Calculated properties

r²SCAN-D4//ωB97X-D3(BJ) gives the gas-phase ligand exchange Ta(N(CH3)2)5 + SiH2Cl2 → TaH(N(CH3)2)4 + SiHCl2N(CH3)2 (remark: not checked against measurements) a relative enthalpy ΔH of the singlet TS in step 1 of 2 at 298 K (separated reactants as zero) of 11.4 kJ mol⁻¹.
HISS predicts that a-Ga2O3 containing one V_O (Δμ = 0 relative to ½O2, E_F = CBM, sample 6 with 180 atoms) (remark: a learned potential made the glass; not checked against measurements; corrected for the glass's own relaxation) has a lowest defect formation energy over all sites, charge state +2 of 4.02 eV.
LDA gives polar orthorhombic (Pca21) ZrO2 with Ga on 12.5% of the cation sites and compensating vacancies on 3.12% of the O sites (coherent with the (001) plane of the polar phase at -2% biaxial strain, in its own most stable orientation, one SQS supercell (Zr28Ga4O62)) (remark: not checked against measurements) an energy with respect to the monoclinic-phase film of -0.8 meV per formula unit.
PBEsol on r²SCAN geometries gives Re solute atom at an Os lattice site near the I2 SF on (0001) of Os (P6_3/mmc) (remark: not checked against measurements) a segregation energy at the site closest to the fault plane (negative = bound) of 0.044 eV and a segregation energy at the lowest-energy site near the fault (negative = bound) of -0.011 eV.
r²SCAN gives polar orthorhombic (Pca21) ZrO2 with Zn on 3.12% of the cation sites and compensating vacancies on 1.56% of the O sites ((001) thin film, in-plane biaxial strain 0%, one Zr31ZnO63 quasirandom supercell, homogeneous ferroelectric switching along the Pbcm path in which O²⁻ penetrates the cation planes) (remark: the same calculation in r2SCAN+rVV10 missed its lab check; real films switch at far lower fields) a theoretical intrinsic coercivity from the steepest slope of the polarization-reversal path, forward of 14.4 MV/cm and a backward intrinsic coercive field (maximum-slope estimate from the switching path) of 14.3 MV/cm.
optB88-vdW on rev-vdW-DF2 geometries gives an ordered monolayer of the alkyne C14H26 (R-C≡CH → RCC* + ½ H2, R = dodecyl) on bare Pt(111) surface (areal density 4.28 nm⁻², 2-molecule supercell) (remark: not checked against measurements) a SAM formation energy per molecule vs the unfunctionalized surface and gas-phase precursor (negative if exothermic) of -2.35 eV.
ωB97M-V/SMD//B3LYP-D4 gives the second transition state in the aqueous cleavage of the Si-O bond of Si(OH)2-O in the ring Si(OH)2O(SiH2O)3 (a cluster model of SiO2) by HF with H3PO4 (3 further explicit waters, etchant at 1 mol/L, its parts already together, associative path; at this point: Si-O breaks and H transfer) a Wiberg bond index (WBI) for the Si-O bond to the departing group of 0.40, an IAO-derived charge of the silicon center of 1.92 e and an IAO atomic charge on the departing O atom of -0.92 e.
PBEsol ΔSCF on r²SCAN+rVV10 geometries predicts that a surface Hf atom (bonded to 6 O, and to O of the adsorbate; 1.1 Å below the adsorbate-free surface's top heavy atom) beside intact adsorbed N2O on bare (001) surface of monoclinic HfO2 (areal coverage of 0.95 per square nanometer) (remark: its lab check passed, but had no case like this; the surface is metastable, as it has a lower form; its calibration, in a metal, may not carry over; less sure for a transition metal in a compound) has an E_B(Hf 4f7/2) (adsorbate-free surface E_vac = 0, calibrated to one experimental line) of 21.93 eV.
rev-vdW-DF2 predicts that CH3C(CH3)NCHCHN adsorbed on Al-terminated NiAl(100) has a Bader charge on the adsorbate (net) of -2.89 e, a ΔΦ (after minus before adsorption) at one adsorbate per 1.0 nm² of -0.33 eV and a highest harmonic vibrational frequency of the adsorbate of 3047 1/cm.
DD-r²SCAN gives a pair made of an As vacancy and As-site Te in gallium arsenide GaAs (total spin moment of 0 μB in the +2 charge state and 1 μB in the +1 charge state) (remark: one charge is never the lowest (negative U); such values missed their lab check) a vertical emission energy for radiative electron capture at charge state +2 of 0.26 eV, a vertical defect-to-conduction-band transition energy, initial charge +1 of 1.19 eV, a vertical emission energy for radiative capture of a hole by the defect in charge state +1 of 0.16 eV and a vertical optical ionization energy, hole to the valence band, initial charge state +2 of 1.09 eV.
r²SCAN predicts that a pair made of Hf-site Ta and Hf-site Sr in hafnium zirconium oxide HfZrO4 (Pc) (defect with net charge -1 in the polar orthorhombic polymorph, (001) planes occupied alternately by hafnium and zirconium) has a Bader charge of one O atom 1.0 Å from the defect center of -1.22 e, a Bader charge of one O atom 2.3 Å from the defect center of -1.30 e, an average partial charge from Bader analysis of 2 oxygen atoms 2.5 Å away from the defect center of -1.30 e, an average partial charge from Bader analysis of 2 oxygen atoms 2.6 Å away from the defect center of -1.33 e, an average partial charge from Bader analysis of 3 oxygen atoms 3.2 Å away from the defect center of -1.33 e and a Bader charge of one Zr atom 3.3 Å from the defect center of 2.65 e.
LAK on r²SCAN geometries gives a Zn atom (bonded to 4 O; 3.79 Å from the defect) at an O vacancy with one H 2.5 Å away (charge -1; as H on metal; the missing O was bonded to 3 In; the metals nearest to the vacant site are In at 1.9 Å, In at 2.2 Å, In at 2.4 Å, In at 2.5 Å and Ga at 3.6 Å) in amorphous In-Ga-Zn-O (In:Ga:Zn = 5:1:6) (remark: such values missed their lab check; a learned potential made the glass; it may ionize in a larger cell; metals trap two of the electrons, and in HSE06 such forms are almost never as stable as charge +1; includes a lasting rearrangement of the glass) a C_Q (e²qQ/h) of ⁶⁷Zn of -14.2 MHz.
harmonic transition-state theory on rev-vdW-DF2 gives the reaction Ru(C6H6)(chd)* → Ru(C6H6)* + chd* on Al-terminated RuAl(100) precovered with 22.3 Ru per nm² (1.61 nm² cell, chd: 1,3-cyclohexadiene) (remark: this method missed its lab check on clean surfaces' barriers; the surface itself rearranges; an adsorbate's ring lies on the surface, and has nearly left its metal; it may split as it lands; the search may have missed a lower arrangement of the layer; no saddle, and the path may rise further; may be too fast, as any rise to the separated fragments isn't counted) a 200 °C forward rate constant, log10(k/s⁻¹) of -4.8, a 300 °C forward rate constant, log10(k/s⁻¹) of -1.6 and a 400 °C forward rate constant, log10(k/s⁻¹) of 0.6.
r²SCAN ΔSCF on r²SCAN+rVV10 geometries gives an N atom (bonded to 2 C and Sn; N-C 1.44 Å, N-Sn 2.02 Å) of intact adsorbed Sn(NMe2)4 on clean TiN(100) slab (areal coverage of 0.86 per square nanometer) (remark: not checked against measurements; at best metastable, as a reacted form is lower) a N 1s core-level shift excluding final-state screening (vs. N coordinated to 2 C and one Sn in Sn(NMe2)4 gas, adsorbate-free substrate work function added) of 0.34 eV.
HSE predicts that Zr on Al's site next to interstitial N in wurtzite AlN (P63mc) (charge -1, spin 1/2, about C1 symmetry, nucleus: Zr with 5 N at 2.04 to 2.13 Å, part of the defect, 2.04 Å from the atom with the most spin) (remark: this charge is never the stable one) has a ⁹¹Zr nuclear quadrupole coupling constant (NQCC) of -48.3 MHz, an EFG asymmetry parameter η of 0.34, a local spin population from Voronoi analysis of -0.009 electrons, a site-projected net spin of s character (PAW sphere) of -0.003 electrons, a d-projected spin magnetization within the atom's PAW sphere of -0.004 electrons and a N_f↑ − N_f↓ in the atom's PAW sphere of 0.001 electrons.
transition-state theory on r²SCAN+rVV10 with PBEsol's prefactor predicts that a lone Pd adatom at a square-microfaceted A step on Ru(0001) (remark: this method missed its lab check on barriers; the program warned about an electronic state; the slab's magnetism may be an artefact; the prefactor is assumed, and may be tenfold off) has a rate constant k(25 °C) per path for descent of the step by the exchange mechanism of 0.00038 s⁻¹, a rate constant k(100 °C) per path for descent of the step by the exchange mechanism of 0.55 s⁻¹, a rate constant k(250 °C) per path for descent of the step by the exchange mechanism of 2200 s⁻¹ and a rate constant k(400 °C) per path for descent of the step by the exchange mechanism of 220000 s⁻¹.
r²SCAN+rVV10 predicts that the band of the O-H stretch of weakly hydrogen-bonded OH bonded to Si (the higher in wavenumber of 2 such; 2 modes per cell) at the reacting site before the step O-H* + BCl3 → O-BCl2* + HCl on OH-terminated α-cristobalite SiO2(101) with 4.9 single Si-OH groups per nm² (cell area 1.6 nm²) has an average length of the stretching bonds of 0.964 Å, an axial component of the bond's Cartesian interatomic force constant of 48.9 eV/Å² and a hydrogen-bonding distance r(H···O) of 2.55 Å.
PW6B95-D3(BJ)//ωB97X-D3(BJ) gives the gas-phase protolysis Rh(EtCp)(chd) + HBr → Rh(chd)Br + EtCpH (EtCpH: 1-ethylcyclopentadiene, chd: 1,3-cyclohexadiene) (remark: the same calculation in ωB97M-V missed its lab check on transition metals' reaction enthalpies) an enthalpy of reaction at 298 K of 69.3 kJ mol⁻¹.
TASK gives a P vacancy near the interface of HfO2 on In-terminated InP(001) (2.0 Å into the InP from interface 2, the lower cation-terminated (001) face of InP against HfO2, at a site bonded to 4 In) (remark: one site in one model; the same calculation in HSE06 missed its lab check) a trap energy E_T − E_V for the +3/+1 transition, with respect to the InP valence band of 0.17 eV.
r²SCAN molecular dynamics gives the recoil ejection of F from the surface of F-modified MgO(100) (O → 2 F, 2.8 per nm²), initially bare (individual trajectory of fluorine recoiling perpendicularly outward from 2.01 Å below the slab's highest atom, initial kinetic energy 17.41 eV, 4 F–Mg bonds to the surface, 0 K, 1.41 nm² cell) a fluorine height increase Δh at 37.01 fs of 3.51 Å, a fluorine height increase Δh at 44.47 fs of 4.00 Å, a fluorine height increase Δh at 53.44 fs of 4.55 Å and a fluorine height increase Δh at 61.58 fs of 5.02 Å.
r²SCAN predicts that the scandium nitride ScN (Fm-3m) (sheared along [110] on (001), cell otherwise free to relax) has a true shear stress τ at γ = 1.4% of 2.52 GPa, a true shear stress τ at γ = 3.5% of 6.28 GPa, a true shear stress τ at γ = 7% of 12.3 GPa, a true shear stress τ at γ = 10.5% of 17.9 GPa, a true shear stress τ at γ = 14% of 22.7 GPa and a true shear stress τ at γ = 17.5% of 26.4 GPa.
PBE0-D3(BJ)/SMD//B3LYP-D4 gives the aqueous cleavage of the Si-O bond of Si(C(CH3)3)(CH3)2-OSiH3 (a cluster model of a silylated oxide or low-k film) by OH⁻ (extra explicit waters: 3, etchant: 1 M, mechanism: associative) (remark: this method missed its lab check) a relative Gibbs energy of the pre-reactive complex (25 °C, separated reactants as zero) of 33.6 kJ mol⁻¹, a ΔG‡(TS1) vs. separated reactants (Si–O formation, 25 °C) of 94.8 kJ mol⁻¹, a relative Gibbs energy of the intermediate adduct (25 °C, separated reactants taken as zero) of 88.7 kJ mol⁻¹, a Gibbs energy of the Si–O cleavage transition state (TS2) at 25 °C measured from the reactants at infinite separation of 99.0 kJ mol⁻¹ and a G_rel of the product complex (25 °C, reference: infinitely separated reactants) of 4.0 kJ mol⁻¹.
HSE06-D3(BJ)//r²SCAN+rVV10 predicts that the etch step (*N)SiF3 + Cl(g) → *N• + SiClF3(g) (Cl• breaking the last Si-N back bond, from the Si side; once the site has reacted with 2 HF) on Si3N4(0001) (beta phase) with surface concentrations of 6.0 × 10¹⁴ F/cm² and 6.0 × 10¹⁴ NH/cm² (1.50 nm² surface cell) (remark: this method missed its lab check on barriers; semilocal DFT tends to lower or remove radicals' barriers; without the halogen atom's spin-orbit coupling) has a transition-state energy relative to the separated reactants of 0.29 eV.
HSE06-D3//r²SCAN+rVV10 gives NiCp2 adsorbed on Si(111), with one H on each top Si atom (undissociated, 0.87 molecules/nm²) (remark: not checked against measurements) an adsorption energy (negative if bound) of -0.48 eV.
r²SCAN+rVV10 on rev-vdW-DF2 geometries gives an ordered monolayer of the carboxylic acid C7H5F9O2 (R-COOH → RCOO* + ½ H2, R = 1H,1H,2H,2H-perfluorohexyl) on bare Ag(111) surface (areal density 3.47 nm⁻², 1-molecule supercell) (remark: not checked against measurements) a SAM formation energy per molecule vs the unfunctionalized surface and gas-phase precursor (negative if exothermic) of -0.98 eV and a surface work function prior to functionalisation of 4.51 eV.
PBE0-D3(BJ)//ωB97X-D3(BJ) predicts that the gas-phase dissociation Y(OEt)3 → Y(OEt)2 + OEt (remark: not checked against measurements; a structure keeps a stray imaginary mode) has a 0 K bond dissociation energy of 4.44 eV.
DD-PBE0 on HSE06 geometries gives Zn on Hf's site in HfSiO4 (I41/amd) (charge -1, spin 1/2, about Cs symmetry, nucleus: O with 1 Si at 1.57 Å and 1 Hf at 2.09 Å, 2.54 Å from the atom with the most spin) (remark: this charge is never the stable one) an isotropic hyperfine interaction with the oxygen-17 nucleus of -13.2 MHz, an A_dip(¹⁷O) (A∥ = A_iso + 2A_dip) of -15.9 MHz and a local spin population from Voronoi analysis of 0.091 electrons.
HSE gives Sn-on-In substitutional defect near the amorphous HfO2/amorphous In3GaZn2O8 heterointerface (at a depth of 4.0 Å in amorphous In3GaZn2O8 from interface 2, 5-fold coordinated by O) (remark: one site in one model) a spin-only total magnetic moment of the supercell, charge state +1 of 0.00 Bohr magnetons, a length of the shortest bond formed by the Sn atom, with O, charge state +1 of 1.975 Å and an IAO charge of the Sn atom, charge state +1 of 1.71 e.
TASK gives a near-interface O_i at the GaN(0001)/Al2SiO5 interface (3.1 Å into the amorphous Al2SiO5 from interface 2, the N face, (000-1), of GaN against Al2SiO5, bonded to 1 Al + 1 O at charge +1, bonded to 1 Al + 1 Si at charge -2) (remark: one site in one model; includes a wider rearrangement of the stack; the defect moves or rebonds away from this site; the same calculation in HSE06 missed its lab check) an effective U for charge state -1 of -0.44 eV.
HSE predicts that a Si dangling bond (backed by three Si, a centre of the Pb family) near the interface of Si4O5N2 on a Si(001) substrate (0.9 Å into the Si from interface 1, total charge 0, reaction: Si• + HF → Si-F + H) (remark: one path at one site in one model; an end point may not be fully relaxed; not checked against measurements) has a reaction energy ΔE_r with non-interacting reactants and non-interacting products of 0.83 eV.
binary-encounter-Bethe (BEB) theory on G0W0 levels//ωB97X-D3(BJ) gives gaseous CF3CF2CHF2 (name: 1,1,1,2,2,3,3-heptafluoropropane) (remark: not checked against measurements) a 15 eV total electron ionisation (EI) cross-section of 0.0579 Å², a 20 eV total electron ionisation (EI) cross-section of 1.18 Å², a 30 eV total electron ionisation (EI) cross-section of 4.88 Å², a 50 eV total electron ionisation (EI) cross-section of 9.41 Å², a 70 eV total electron ionisation (EI) cross-section of 11.5 Å² and a 100 eV total electron ionisation (EI) cross-section of 12.5 Å².
DD-r²SCAN predicts that La-site Bi in hexagonal La2O3 (total spin moment of 0 μB in the +2 charge state and 1 μB in the +1 charge state) (remark: one charge is never the lowest (negative U)) has a mass-weighted lattice relaxation ΔQ between the +2 and +1 charge states of 12.28 amu^½ Å and a maximum atomic displacement between charge states +2 and +1 of 1.13 Å.